DFT results

* SrFe2Ge2 [C2/m]: r²SCAN density ρ 6.13 g/cc, formation energy ΔE_cp relative to the most competing phases 92 meV per atom, atomisation energy per atom 4.04 eV per atom, density of states at the Fermi energy 0.38 per eV per atom
* Ag2BaHg2O4 [P4/nbm]: PBE density ρ 7.88 g/cc, formation energy ΔE_cp relative to the most competing phases 7 meV per atom, atomisation energy per atom 3.03 eV per atom
* chromium trifluoride (CrF3) [R-3]: r2SCAN+U density ρ 3.46 g/cc, formation energy ΔE_cp relative to the most competing phases 92 meV per atom [measured: CrF3 (R-3c): density 3.78 g/cm³]
* Ca2Ti5O12 [P-1]: r²SCAN density ρ 4.05 g/cc, atomisation energy per atom 6.56 eV per atom
* La3Fe5O12 [R3]: r²SCAN density ρ 6.32 g/cc, formation energy ΔE_cp relative to the most competing phases 73 meV per atom, atomisation energy per atom 5.90 eV per atom
* La5Pb3N [I4/mcm]: PBE density ρ 7.63 g/cc, formation energy ΔE_cp relative to the most competing phases -50 meV per atom, atomisation energy per atom 4.75 eV per atom, density of states at the Fermi energy 0.30 per eV per atom
* BaFe2P4 [I4/mmm]: r²SCAN density ρ 4.97 g/cc, formation energy ΔE_cp relative to the most competing phases 118 meV per atom, atomisation energy per atom 4.13 eV per atom, density of states at the Fermi energy 0.66 per eV per atom
* orthorhombic potassium thioantimonate: r²SCAN density ρ 2.59 g/cc, formation energy ΔE_cp relative to the most competing phases -42 meV per atom, atomisation energy per atom 3.19 eV per atom
* MnCrSbO6 [P42nm]: r2SCAN+U density ρ 5.83 g/cc, formation energy ΔE_cp relative to the most competing phases 5 meV per atom
* Ba2FeReO6 [I4/mmm]: r2SCAN+U density ρ 7.59 g/cc, formation energy ΔE_cp relative to the most competing phases -58 meV per atom, density of states at the Fermi energy 0.28 per eV per atom
* ThCr2Si2-type SrCo2P2: r²SCAN density ρ 5.39 g/cc, formation energy ΔE_cp relative to the most competing phases -72 meV per atom, atomisation energy per atom 4.45 eV per atom, density of states at the Fermi energy 0.47 per eV per atom
* ZrRh2Si2 [I4/mmm]: r²SCAN density ρ 7.71 g/cc, atomisation energy per atom 6.23 eV per atom, density of states at the Fermi energy 0.35 per eV per atom